Simulation summary

clean Co(0001), ordered monolayer of the sulfonic acid C6H6O3S (R-SO3H → RSO3* + ½ H2, R = phenyl), 4.76 molecules/nm², 2 per cell by r2SCAN+rVV10 on rev-vdW-DF2 geometries (remark: not checked against measurements; uncertain by about 0.2 μB) → change in the ferromagnetic slab's spin moment on coating 0.1 μB per molecule
clean Ni(111), ordered monolayer of the alkyne C20H38 (R-C≡CH → RCC* + ½ H2, R = octadecyl), 5.5 molecules/nm², 2 per cell by optB88-vdW on rev-vdW-DF2 geometries (remark: not checked against measurements; uncertain by about 0.2 μB) → change in the ferromagnetic slab's spin moment on coating -1.2 μB per molecule